[PBEsol on r2SCAN+rVV10 geometries] free-standing (111) slab of nonpolar orthorhombic (Pbcn) ZrO2 with 5 cation layers, indexing cell: 5.0 × 5.6 × 5.2 Å, surface substitution: O → 2 F, count on each face: 2 per 48 Å² cell (remark: not checked against measurements; the Pbcn crystal isn't quite a minimum; the bare film is only metastable): E(products) − E(reactants) per O replaced by 2 F when the clean slab reacts with HF and liberates H2O = -2.259 eV